HSE06 gives N3RhSr3 (P63/m) a density of states within about 0.4 eV of the Fermi level of 0.156 states/eV per atom.
PBE0 predicts that AlAs8Ga7 (Cm) has a computed widest gap near the Fermi level of 2.057 eV and a computed gap between filled and empty levels of 2.057 eV.
HSE06 predicts that Se substituting for O (2-fold site) in ZnWO4 (P2/c) (1 in 16) (remark: doubtful: it relaxed to a cell whose proportions differ from the given one's by over 8%) has a substitution energy of 3.36 eV.
rSCAN predicts that a magnesium substitutional on silver (Mg_Ag) (next to 9 Ag and 3 Ru) in Ag2CoRu (P-3m1) (25% Mg) has a density of states within about 0.4 eV of the Fermi level of 0.691 states/eV per atom, a spin polarisation near the Fermi level of -38.88 %, a net spin moment of the cell of 6.229 μB and a largest spin moment on one atom of 1.980 μB.
HSEsol predicts that W substituting for Mo (4-fold site) in MoRuCoSi3 (R3m) (1 in 6) has a density of states within about 0.4 eV of the Fermi level of 0.249 states/eV per atom.
PBEsol predicts that the (100) Ga2I3 surface (P21/c) (12.8 Å film) has a surface energy of 0.09 J/m².
PBEsol predicts that a cadmium substitutional on aluminum (Cd_Al) (site 3 of 3) in Ag4Al5Ca2 (Fmmm) (1 in 15) has a substitution energy of 0.10 eV.
PBEsol gives a neutral vacancy on the sulfur sublattice (V_S) (next to 2 Sr and 3 Y) in CuS3SrY (P21/m) (36-atom cell) a computed widest gap near the Fermi level of 0.500 eV and a computed gap between filled and empty levels of 0.000 eV.
rVV10 gives a sheet of AgS2 (Fmmm) (1 layer) a cleavage energy of 0.39 J/m².
PBEsol gives the (001) CsF2Tl surface (C2/m) (16.2 Å film) a computed smallest direct gap of 3.665 eV.
HSE06+D3 gives a free-standing 2D crystal of I3Sc (R-3) (1 layer) a computed smallest direct gap of 3.454 eV.
PBEsol predicts that a zirconium substitutional on calcium (Zr_Ca) in As2CaNi2Y (P-3m1) (1 in 4) has a substitution energy of 0.08 eV.
PBEsol gives Mg2In4AlZnSn4 (I222) a formation energy of -0.01 eV per atom.
r2SCAN gives neutral carbon at an interstitial site (C_i) in GeMg3Pt12 (P4/mmm) (32-atom cell) a density of states within about 0.4 eV of the Fermi level of 0.542 states/eV per atom.
N12 predicts that a scandium substitutional on lutetium (Sc_Lu) in LuPt2Si2 (P4/nmm) (1 in 8) has a density of states within about 0.4 eV of the Fermi level of 0.448 states/eV per atom.
HSE06 gives MgPt2 (I41/amd) a density of states within about 0.4 eV of the Fermi level of 0.314 states/eV per atom.
PET-OMat-S (machine-learned potential) predicts that Mg7HgS2Te6 (Pm) has a bulk modulus of 37 GPa.
MS-PBEl predicts that a neutral nitrogen-on-phosphorus antisite (N_P) in AlGa4N4P (Imm2) (50-atom cell, from the pure elements) (remark: doubtful: it includes the strain energy of another functional's geometry) has a formation energy of -1.80 eV.
HSE06 predicts that a free-standing 2D crystal of Mo3S10Ta2 has a work function of 6.08 eV.
rVV10 predicts that MgO8Sn5Zn2 (Pmm2) has a hole mass (harmonic mean over directions) of 1.455 m_e and an energy of mixing from Mg3Sn5O8 and Zn3Sn5O8 in the P4mm structure of 0.102 meV/atom.
When bulk La2O3 (P-3m1) is measured, the band gap is 5.4 eV. r2SCAN predicts that the (10-11) A-type La2O3 surface (5.9 Å film) has a computed band gap of 2.23 eV.
r2SCAN predicts that the (100) surface of AgCu (P4/nmm) (8.5 Å film) has a work function of 4.26 eV.
LDA predicts that CoPt3Ni4 (P4/mmm) has a density of states within about 0.4 eV of the Fermi level of 1.534 states/eV per atom, a spin polarisation near the Fermi level of -34.66 % and a largest spin moment on one atom of 1.738 μB.
r2SCAN+rVV10 gives the (001) surface of LiO (Pnma) (12.3 Å film) a surface energy of 1.19 J/m².